Calculated properties

- pyrite-type RuS2 (Pa-3): PBE directionally averaged hole effective mass (harmonic mean) 0.953 mₑ
- B2NP (P-6m2): BLYP+D3(BJ) directionally averaged hole effective mass (harmonic mean) 0.128 mₑ
- TiSiC₂ (Ima2): PBEsol directionally averaged hole effective mass (harmonic mean) 1.587 mₑ, shear modulus (VRH average) 68.86 GPa, Hill Young's modulus E_H 184.2 GPa, highest zone-center phonon frequency of the computed cell 765.6 cm^-1, energy per atom referenced to the R3m atomic arrangement 27.63 meV/atom
- TaPb₂ScO₆ (Amm2): PBE directionally averaged hole effective mass (harmonic mean) 0.630 mₑ
- Zn₃MgO₄ (Amm2), uniaxial strain ∥ [100]: -2%: PBE directionally averaged hole effective mass (harmonic mean) 0.618 mₑ
- SnPb₃O₄ (Pm), (001) plane strained biaxially by +1%: LDA (remark: doubtful) directionally averaged hole effective mass (harmonic mean) 0.994 mₑ
- GaAlO₃ (R3c): PBE directionally averaged hole effective mass (harmonic mean) 1.529 mₑ
- Al₄P₂AsSb (Pmm2): PBE+D3(BJ) directionally averaged hole effective mass (harmonic mean) 0.368 mₑ